{"formula": "decomposition of adsorbed SiH₃OH to adsorbed SiH₃ and adsorbed OH on the Ru(101̄5) surface", "xc": "r²SCAN+rVV10//rev-vdW-DF2", "remark": "the same calculation in rev-vdW-DF2 missed its lab check; it probably has a faster way to split; only an estimate, as no saddle converged; a reactant or product has no intact minimum", "transition-state energy relative to the gas-phase reactant [eV]": -2.02}
{"formula": "reaction MoCp(CO)2(NO)* → MoCp(CO)(NO)* + CO* on Mo(110) precovered with 11.4 O per nm²", "case": "1.75 nm² cell", "xc": "rev-vdW-DF2", "remark": "this method missed its lab check on clean surfaces' barriers; the layer has a lower arrangement that the search missed; the barrier may be too high, as the path starts above the reactants' lowest state; the layer rearranges into a higher form than its reference, and a lower one may exist", "transition-state energy relative to the gas-phase reactant [eV]": -1.93}